Calculated properties

formula, symmetry, functional, remark, energy relative to the C2/m phase [meV per atom]
CsCl-type CuTi, -, DFT (r2SCAN), doubtful: it includes the strain energy of another functional's geometry, -111.7
rutile O2Ti, "P4_2/mnm, #136", DFT-PBE, doubtful: it includes the strain energy of another functional's geometry, 36.55